Calculated properties

compound	symmetry	case	functional	remark	result
Zr4SSe6Te	P3m1	-	PBE+D3(BJ)	-	lattice parameter a 3.732 Å; lattice constant c 24.36 Å; volumetric mass density 5.642 g/cm³; mean nearest-neighbour distance 2.679 Å; shortest bond length from S to its first coordination sphere 2.560 Å; longest S bond length in the first coordination shell 2.560 Å
Sr2HfZrO6	I4/m	-	HSE06@PBE	-	calculated energy band gap 5.64 eV
Ga5Sb4As	R3m	-	PET-OMat-S (machine-learned potential)	without LO-TO splitting	ω_max(Γ) 238 1/cm
Ga6Al2PAs7	P3m1	-	DFT (PBE)	-	harmonic mean of the directional hole effective masses 0.153 m_e
Y3AlO6	R3	uniaxially strained by -3.6% along [11-20], zero transverse strain	DFT (PBEsol)	-	calculated energy band gap 4.77 eV
Hf2W	Fmmm	-	DFT (LDA)	doubtful: it includes the strain energy of another functional's geometry	E_f 0.16 eV atom⁻¹
ordered InSe0.5S0.5	P-6m2	+3% (0001) biaxial strain	vdW-DF-cx	without LO-TO splitting	ω_max(Γ) 259 1/cm
AlB3N4	Pmm2	-	HSE06@PBE	-	calculated Eg^dir 4.404 eV
Ga2TiO5	C2/c	uniaxially strained by +1.6% along [010], zero transverse strain	optB88-vdW	-	CBM effective mass 1.17 m_e
Pd6Si2Ge	P-6	-	DFT (PBEsol)	-	lattice parameter a 6.539 Å; lattice constant c 3.442 Å; volumetric mass density 9.998 g/cm³; mean nearest-neighbour distance 2.472 Å
Cu2HgSiSe4	I-4	pressure: 2 GPa	PBE+D3(BJ)	-	calculated energy band gap 0.24 eV
bismuth scandate	Pnma	-3% uniaxial strain parallel to [100]	DFT (PBEsol)	-	strain energy per atom 7.029 meV atom⁻¹; uniaxial stress σ (positive in tension) -5.527 GPa
La4As3	I-43d	-	DFT (PBEsol)	-	mean atomic volume 26.8 Å³/atom
B2 PdMn	-	+3% (110) biaxial strain	DFT (LDA)	-	net spin moment 0.00 μ_B/atom
Mg4CuO5	R-3m	-	DFT (PBE)	-	E_f -2.18 eV atom⁻¹
YBiO4	I4_1/amd	-	HSE06@PBE	-	calculated Eg^dir 2.362 eV